Calculations on Ir(C2H4)2(acac) adsorbed on Ir(111) precovered with 5.0 C2H5 per nm² (1.61 nm² cell, acac: acetylacetonate) with rev-vdW-DF2 (remark: this method missed its lab check on clean surfaces; it may split as it lands; it binds differently on the clean surface) yield a ΔE_ads relative to the clean surface (positive = weaker adsorption) of 1.70 eV.
With rev-vdW-DF2, we obtain for (CH3)3CNH2 adsorbed on the Mo(110) surface at an ethylbenzene precoverage of 1.7 nm⁻² (1.75 nm² cell, PhEt: ethylbenzene) (remark: this method missed its lab check on clean surfaces; the search may have missed a lower arrangement of the layer; the clean surface's cell may differ in width) a ΔE_ads relative to the clean surface (positive = weaker adsorption) of 0.21 eV.